Simulation summary

Calculations on the Li_{Al}–Ga_{Al} center in aluminium nitride (AlN) (charge -1, spin 1/2, about Cs symmetry, nucleus: N with 3 Al at 1.88 to 1.89 Å and 1 Ga at 1.97 Å, 2.97 Å from the atom with the most spin) with HSE06 yield a local p-channel spin population (PAW-sphere projection) of 0.032 electrons.
Calculations on the point defect Mo_{Ba} in rhombohedral barium metatitanate (μ_i = μ_i(pure element) for every species) with r²SCAN with HSE06 band edges (remark: not checked against measurements) yield a defect formation energy with E_F halfway between the VBM and CBM of 4.14 eV and a most stable charge state with the Fermi level at midgap of 4 e.